Calculated properties

compound	space group	case	functional	Sn isomer shift δ (vs. CaSnO3 or SnO2) [mm/s]	QS(Sn) [mm/s]	tin electric field gradient (Vzz) [×10²¹ V/m²]	ηQ(Sn)
BaLaSn	I4/mmm	119Sn Mössbauer spectrum	r2SCAN	1.90	0.39	-4.67	0.00